DFT results

Calculations on an O atom (bonded to 1 Ga and 2 Zn; to 2 Ga and 2 Zn without the defect; 2.97 Å from the defect) at interstitial H (charge +1; as a hydroxyl; nearest metals In at 2.6 Å, Zn at 2.6 Å, In at 2.6 Å, Ga at 2.7 Å and Zn at 2.9 Å) in a-InGaZnO4 model prepared by cooling at 3 K/ps with DFT-r2SCAN (remark: such values missed their lab check; a learned potential made the glass; includes a lasting rearrangement of the glass) yield a ¹⁷O quadrupolar coupling constant C_Q of 3.18 MHz and a quadrupolar asymmetry parameter ηQ of 0.55.
Calculations on an O atom (bonded to 2 In, 1 Ga and 1 Zn; to 2 In and 2 Zn without the defect; 2.77 Å from the defect) at interstitial H (charge -1; as a hydroxyl; nearest metals In at 2.7 Å, In at 2.8 Å, In at 2.9 Å, In at 3.0 Å and Zn at 3.1 Å) in non-crystalline In–Ga–Zn oxide with [In]:[Ga]:[Zn] = 3:1:1 with DFT-r2SCAN (remark: such values missed their lab check; a learned potential made the glass; metals trap two of the electrons, and in HSE06 such forms are almost never as stable as charge +1; includes a lasting rearrangement of the glass) yield a ¹⁷O quadrupolar coupling constant C_Q of 4.19 MHz and a quadrupolar asymmetry parameter ηQ of 0.81.